First-principles data

SrPt2Ga5 in Immm by r²SCAN → heat of formation -0.69 eV per atom
Sr3Ta6Si4O26 in P-62m by r2SCAN shifted to the HSE06 gap → direct optical absorption onset E_onset at 1 μm⁻¹ 5.13 eV, calculated blueshift of the absorption onset from the bandgap 0.38 eV, direct optical absorption onset E_onset at 10 μm⁻¹ 5.48 eV, direct absorption coefficient at 589 nm 0.00 per μm, maximum theoretical PV efficiency for a 0.5-micrometer-thick absorber (direct absorption only) 0.0 %
Na2Mn(CO3)(SO4) in P21/m by r2SCAN+U → calculated direct band gap 3.87 eV
Cu2Au4Al in I4/mmm by r²SCAN → unsigned quadrupole coupling constant (QCC) of Al 1.67 MHz, maximum aluminum nuclear quadrupole resonance (NQR) frequency 0.501 MHz